First-principles data

compound & space group & case & functional & remark & result \\
\hline
Co$_{2}$Si & No. 62 & randomly placed Si atoms on Co sites, 12.0 per 100 lattice sites, or 18% of the Co sites, begun with parallel moments & DFT (PBEsol) & a cell changed shape, which a film might not allow & closest Si···Si contact 2.31 Å; minimum interatomic distance r$_{min}$ for Si-Co pairs 2.16 Å; closest Co···Co contact 2.39 Å \\
Cr3Si & Pm-3n & randomly placed Cr vacancies, 6.2 per 100 lattice sites, or 8% of the Cr sites, begun with parallel moments & DFT (PBEsol) & from only one cell & closest Si···Si contact 3.66 Å; minimum interatomic distance r$_{min}$ for Si-Cr pairs 2.39 Å; closest Cr···Cr contact 2.16 Å \\